First-principles data

Formula  Symmetry  Theory  Remark  Result
Ca$_{2}$CdTe$_{5}$Zn$_{2}$  I$\bar{4}$m2  DFT (PBEsol)  -  ΔE$_{f}$ -0.7 eV/atom
AuBa$_{2}$P  Fm$\bar{3}$m  DFT-LDA  -  compression modulus 49 GPa
Br$_{6}$IrMn  R$\bar{3}$  HISS  -  largest atomic spin magnetic moment 4.708 μ_B
In3GaN2SbP  Cm  PET-OMAD-S (machine-learned potential)  -  Debye temperature from elastic wave velocities 270.1 K
LaP$_{2}$Zn$_{2}$  I4/mmm  HSE06 hybrid DFT  -  ΔE$_{f}$ -0.7 eV/atom
Ir3Mg  Cmmm  rVV10  -  lowest zone-center optical phonon frequency (negative if imaginary) 55.32 1/cm
α-CdO$_{4}$S  -  r2SCAN meta-GGA  -  Hill-averaged shear modulus G$_{H}$ 29.84 GPa; VRH-averaged elastic modulus E 78.46 GPa; isotropic Poisson ratio (VRH) 0.315; speed of sound (longitudinal, polycrystalline) 4.839 km s⁻¹; transverse elastic wave velocity in the polycrystal 2.516 km s⁻¹
F$_{3}$O$_{3}$Rb$_{3}$W  R3  HSE06 hybrid DFT  without LO-TO splitting  ω$_{max}$(Γ) 941 1/cm